Simulation summary

B3LYP run on InAl3As3Sb (No. 156) finished: calculated electronic band gap = 1.5 eV
HSEsol run on Ga2PAs (No. 8) finished: calculated electronic band gap = 1.7 eV; vs expt.: GaP0.5As0.5 (alloy, F-43m): band gap = 2.05 eV
HSE run on Nb2Ta2GeSi (P4mm) finished: calculated electronic band gap = 0.0 eV
HSE run on Cs3TlF4 (No. 160) finished: calculated electronic band gap = 5.2 eV
PBEsol+D3(BJ) run on AgGa2AsTe2 (No. 119), constrained to the AgIn2AsTe2 lattice finished: calculated electronic band gap = 0.0 eV
r²SCANh run on Ba4N2HI (No. 166), uniaxial strain ε = +0.75% along [0001] finished: calculated electronic band gap = 2.0 eV
PBEsol+D3(BJ) run on 2H delafossite AgAlO2, uniaxial strain ε = +2% along [0001] finished: calculated electronic band gap = 1.4 eV; vs expt.: unstrained AgAlO2 (orthorhombic β, Pna21): band gap = 2.95 eV
rMS-RPBEl run on NbRuIrCo (No. 47), (001) biaxial strain, ε = -0.8% finished: calculated electronic band gap = 0.0 eV
HSE run on Cs5H3F2 (No. 12), under biaxial strain of +2.4% in the (001) plane, other dimensions fixed finished: calculated electronic band gap = 3.9 eV
r²SCAN run on B2 ScCu (Pm-3m) finished: calculated electronic band gap = 0.0 eV; vs expt.: band gap = 0 eV (CsCl type, a metal, no gap)
HSE run on Hg4Se3Te (No. 160), (11-20) biaxial strain, ε = -1.2% finished: calculated electronic band gap = 0.0 eV
HSE run on Hf3Rh2Cu (No. 123) finished: calculated electronic band gap = 0.0 eV
GGA-PBEsol run on InGa2B2As5 (No. 160), at p = 3 GPa finished: calculated electronic band gap = 0.0 eV
HSE run on PdIn (P63/mmc), on the lattice of AuIn finished: calculated electronic band gap = 0.0 eV; vs expt.: unstrained PdIn (B2, Pm-3m): band gap = 0 eV (a metal, no gap)
GGA-PBEsol run on A15 V3Al, uniaxial ε_[110] = +1.5%, ε_⊥ = 0 finished: calculated electronic band gap = 0.0 eV; vs expt.: unstrained V3Al (A15, Pm-3n): band gap = 0 eV (a metal, no gap)
HSE run on Cd2YAsO6 (No. 146) finished: calculated electronic band gap = 3.5 eV
GGA-PBEsol run on ScAl3Si2O10 (No. 34) finished: calculated electronic band gap = 4.9 eV
HSE run on Rb4AuBr3 (No. 65) finished: calculated electronic band gap = 3.9 eV
DFT-LDA run on CrB (No. 63), under +2.25% shear between [001] and [010] finished: calculated electronic band gap = 0.0 eV; vs expt.: unstrained CrB (orthorhombic, Bf type, Cmcm): band gap = 0 eV (metallic, no gap)
DFT-LDA run on Si6C3SnGe2 (No. 42) finished: calculated electronic band gap = 0.0 eV
PBEsol+D3(BJ) run on Mg3CaO4 (No. 65) finished: calculated electronic band gap = 4.3 eV
vdW-DF3-opt1 run on Zr2S3Se (No. 6) finished: calculated electronic band gap = 0.5 eV
PBEsol+D3(BJ) run on NaBaSF (P4/nmm) finished: calculated electronic band gap = 3.5 eV
HISS+SOC run on Ca2Cu3Sb (R-3m), on the lattice of Ca2Pd3Sb finished: calculated electronic band gap = 0.0 eV